DFT results

| crystal | space group | case | theory | remark | result |
|---|---|---|---|---|---|
| YCoIn₅ | P4/mmm, #123 | uniaxial [001] strain of +1.6% | DFT-r2SCAN | - | reflectance at 589 nm 64.89 %; refractive index at 589 nm 3.988; extinction coefficient at 589 nm 4.533; refractive index at 193 nm 0.803; extinction coefficient at 193 nm 2.273 |
| NbRu₈ | I4/mmm, #139 | - | DFT-r2SCAN | - | reflectance at 589 nm 67.38 %; refractive index at 589 nm 3.610; extinction coefficient at 589 nm 4.797; refractive index at 193 nm 0.776; extinction coefficient at 193 nm 2.564 |
| NiPt | Amm2, #38 | uniaxial [001] strain of +1% | DFT-PBEsol | - | reflectance at 589 nm 69.79 %; refractive index at 589 nm 2.443; extinction coefficient at 589 nm 4.527; refractive index at 193 nm 1.417; extinction coefficient at 193 nm 1.584 |
| TiCo₅Pt₄ | P4/mmm, #123 | constrained to the TiCo₅Al₄ lattice | DFT-PBEsol | - | reflectance at 589 nm 63.09 %; refractive index at 589 nm 2.982; extinction coefficient at 589 nm 4.057; refractive index at 193 nm 1.277; extinction coefficient at 193 nm 2.068 |
| Cd₂In₃MnS₈ | R3̄m, #166 | constrained to the Mg₂In₃MnS₈ lattice | DFT-r2SCAN | - | reflectance at 589 nm 19.21 %; refractive index at 589 nm 2.540; extinction coefficient at 589 nm 0.211; refractive index at 193 nm 2.402; extinction coefficient at 193 nm 1.807 |
| TlCuSe | P6₃/mmc, #194 | constrained to the KCuSe lattice | DFT-PBEsol | - | reflectance at 589 nm 46.56 %; refractive index at 589 nm 4.634; extinction coefficient at 589 nm 1.716; refractive index at 193 nm 1.291; extinction coefficient at 193 nm 1.938 |
| Hf₅Si₃ | P6₃/mcm, #193 | - | DFT-PBEsol | - | reflectance at 589 nm 53.41 %; refractive index at 193 nm 2.260; extinction coefficient at 193 nm 2.543 |
| Co₅Al₄ | I4/mmm, #139 | - | DFT-r2SCAN | - | reflectance at 589 nm 57.25 %; refractive index at 589 nm 2.781; extinction coefficient at 589 nm 3.424; refractive index at 193 nm 1.361; extinction coefficient at 193 nm 2.561 |
| K2CuAuF6 | I4/mmm | - | DFT-PBEsol | doubtful: the result may have an error that comes from the set-up or the analysis | reflectance at 589 nm 26.50 % |
| gamma-MoNi₃ | - | - | DFT-r2SCAN | - | reflectance at 589 nm 64.27 %; refractive index at 589 nm 4.895; extinction coefficient at 589 nm 4.477; refractive index at 193 nm 0.989; extinction coefficient at 193 nm 2.108 |
| HNiSe₂ | Pmn2₁, #31 | constrained to the HNiS₂ lattice | r2SCAN+rVV10 | - | reflectance at 589 nm 48.20 %; refractive index at 589 nm 2.590; extinction coefficient at 589 nm 2.667; refractive index at 193 nm 1.464; extinction coefficient at 193 nm 1.325 |
| CrMn₃Ni₂ | Amm2, #38 | (001) biaxial strain, ε = +0.8% | DFT-r2SCAN | - | reflectance at 589 nm 71.80 %; refractive index at 589 nm 3.880; extinction coefficient at 589 nm 5.588; refractive index at 193 nm 0.878; extinction coefficient at 193 nm 2.199 |